Computed values

Within DFT (r2SCAN), Na2Mg2SbP (Cm) is found to have a harmonic average of the effective mass of holes over crystal directions of 0.411 m_0 and an alloy formation enthalpy from the P63mc parent compounds NaMgP and NaMgSb of 17.94 meV/atom.
Within DFT (r2SCAN), alpha-PbO2-type germanium dioxide is found to have an electron band mass of 0.24 m_0.
Hg substituting for Ga in GaAlN2 (Pmc21) (1 in 8) was studied in DFT (PBEsol), where its lattice constant a equals 3.157 angstrom, its lattice parameter b equals 5.494 angstrom, its length of lattice vector c equals 5.162 angstrom, its ⟨dNN⟩ (dopant site, 4-fold coordination) equals 2.216 angstrom and its atomic volume change ΔΩ/Ω0 equals 2.572 %.
Within DFT (r2SCAN), the (010) facet of BaSnS2 (P21/c) (12.5 Å film) is found to have a conduction band minimum below the vacuum level of 1.7 eV.
Within DFT (PBE), the (100) facet of Ti5C2N3 (C2/m) (4.4 Å film) is found to have a surface energy per unit area of 4.0 J/m^2.
Th2CoAu3 (P-6m2) was studied in DFT (PBEsol), where its computed energy band gap equals 0.0 eV.
The (11-20) facet of AgCu (R-3m) (6.9 Å film) was studied in WC, where its near-Fermi-level density of states (DOS, window half-width ≈ 0.2 eV) equals 0.321 states/eV per atom.
Within DFT (PBEsol), the (111) facet of Sc3Al (Pm-3m) (10.1 Å film) is found to have a mean nearest-neighbor separation of 3.011 angstrom, a film thickness (nucleus to nucleus) of 7.641 angstrom and a smallest interatomic separation of 2.975 angstrom.